r2SCAN+rVV10 gives BaPbBr₄ [P321, no. 150] a volume of 31.2 Å³ per atom.
r2SCAN+rVV10 predicts that OsC2O2I3 [Cm] has a volume of 28.5 Å³ per atom.
HSE gives Y₃O₃(BO₃) [R3c, no. 161] a volume of 13.8 Å³ per atom.
r2SCAN+U predicts that Fe₂VO₄F₂ [P2₁, no. 4] has a volume of 10.7 Å³ per atom.